Computed values

ordered TiSi0.5Ge0.5 [Pmma, #51], Sb replacing Si (Sb_Si), doped with 12.5% antimony | DFT (PBEsol) | density of electronic states g(E) within roughly 0.4 eV on either side of the Fermi level 0.731 states/eV per atom
TaNbC2 [P-3m1] | PW91 | density of electronic states g(E) within roughly 0.4 eV on either side of the Fermi level 0.222 states/eV per atom
copper diselenide [Pa-3, #205] | DFT (PBE) | density of electronic states g(E) within roughly 0.4 eV on either side of the Fermi level 0.570 states/eV per atom
Zr3TiPt4Si4 [Pm], neutral Si-on-Pt antisite (site 1 of 4), 24-atom cell | DFT (PBEsol) | density of electronic states g(E) within roughly 0.4 eV on either side of the Fermi level 0.430 states/eV per atom
Ru2Cu3Al5 [P4/mmm], Sn substituting for Al (next to 6 Al and 8 Ru), 1 in 20 | vdW-DF2 (remark: doubtful) | density of electronic states g(E) within roughly 0.4 eV on either side of the Fermi level 0.286 states/eV per atom
Ga2AsI [Cm, #8] | r2SCAN+rVV10 | density of electronic states g(E) within roughly 0.4 eV on either side of the Fermi level 0.158 states/eV per atom
Nb2CN [P3m1, #156], neutral H interstitial (H_i), periodic cell with 36 atoms | DFT (PBE) | density of electronic states g(E) within roughly 0.4 eV on either side of the Fermi level 0.581 states/eV per atom
Ga2Al2N3P [Pmm2, #25], neutral Al on the Ga site (Al_Ga) (next to 4 N), periodic cell with 32 atoms | DFT (LDA) | density of electronic states g(E) within roughly 0.4 eV on either side of the Fermi level 0.048 states/eV per atom
InAl3N3As [P3m1, #156], Sn replacing In (Sn_In), at a (0001) biaxial strain of +3% (ordered structure's axes), site fraction 1/4 | optB88-vdW | density of electronic states g(E) within roughly 0.4 eV on either side of the Fermi level 0.133 states/eV per atom
TiNbO4 [I-4m2, #119], Hf replacing Ti (Hf_Ti), substituted fraction x = 1/5 | DFT (r2SCAN) (remark: doubtful) | density of electronic states g(E) within roughly 0.4 eV on either side of the Fermi level 0.327 states/eV per atom | spin polarisation near the Fermi level 62.08 %
Hf2Zr3Pb [P-6m2] | DFT (PBE) | density of electronic states g(E) within roughly 0.4 eV on either side of the Fermi level 0.875 states/eV per atom
HfTi2N3 [P-3m1], neutral Hf vacancy, 24-atom cell | DFT (PBE) | density of electronic states g(E) within roughly 0.4 eV on either side of the Fermi level 0.355 states/eV per atom
R8 germanium, Mn on a lattice site (Mn_Ge) (site 1 of 2), doped with 12.5% manganese and biaxially strained by +2.4% in the (0001) plane | DFT (PBE) | density of electronic states g(E) within roughly 0.4 eV on either side of the Fermi level 0.455 states/eV per atom | spin polarisation near the Fermi level -21.86 % | total spin magnetic moment of the cell 0.586 μB | maximum local spin moment 0.621 μB
TaWS4 [P-6m2], Nb substituting for Ta, 1 in 4 | PBE+D3(BJ) | density of electronic states g(E) within roughly 0.4 eV on either side of the Fermi level 0.335 states/eV per atom
HfTi3C2N2 [Pm, #6], Nb replacing Ti (Nb_Ti) (site 3 of 3), substituted fraction x = 1/12 | DFT (PBE) | density of electronic states g(E) within roughly 0.4 eV on either side of the Fermi level 0.324 states/eV per atom
VCuO4 [Imma, #74], Cr replacing vanadium (Cr_V), doped with 25% chromium | r2SCAN+rVV10 | density of electronic states g(E) within roughly 0.4 eV on either side of the Fermi level 0.251 states/eV per atom | spin polarisation near the Fermi level 30.64 % | total spin magnetic moment of the cell 1.018 μB | maximum local spin moment 0.330 μB
CoNi2Si6 [P-3m1], neutral Si-on-Ni antisite, 36-atom cell | DFT (PBE) | density of electronic states g(E) within roughly 0.4 eV on either side of the Fermi level 0.260 states/eV per atom
tetragonal tungsten disilicide, neutral N interstitial (N_i), periodic cell with 27 atoms | rSCAN | density of electronic states g(E) within roughly 0.4 eV on either side of the Fermi level 0.137 states/eV per atom
CuPt-ordered GaAs0.5Sb0.5 | DFT (PBEsol) (remark: doubtful) | density of electronic states g(E) within roughly 0.4 eV on either side of the Fermi level 0.042 states/eV per atom
RuCo [P3m1, #156], Fe replacing Co (Fe_Co) (site 1 of 4), doped with 25% iron | DFT (PBEsol) | density of electronic states g(E) within roughly 0.4 eV on either side of the Fermi level 1.126 states/eV per atom | spin polarisation near the Fermi level -3.47 % | total spin magnetic moment of the cell 3.247 μB | maximum local spin moment 1.396 μB
cubic spinel CuRh2O4 | DFT (LDA) (remark: doubtful) | density of electronic states g(E) within roughly 0.4 eV on either side of the Fermi level 0.663 states/eV per atom | spin polarisation near the Fermi level -12.35 %
Zr2GaBiTe2 [P-4m2, #115], neutral Ga on the Te site (Ga_Te), periodic cell with 24 atoms | DFT (PBEsol) | density of electronic states g(E) within roughly 0.4 eV on either side of the Fermi level 0.341 states/eV per atom
HfPtSi2 [Pmc21], Au substituting for Pt, under -1.2% of biaxial strain in the (010) plane (on the ordered crystal's own axes), 25% Au | DFT (LDA) (remark: doubtful: the average over energy may be far from the value at the Fermi level itself, and can even change the other way) | density of electronic states g(E) within roughly 0.4 eV on either side of the Fermi level 0.476 states/eV per atom
Hf2ZrTa3N6 [P3m1], S substituting for N (site 6 of 6), 1 in 24 | DFT (PBEsol) | density of electronic states g(E) within roughly 0.4 eV on either side of the Fermi level 0.301 states/eV per atom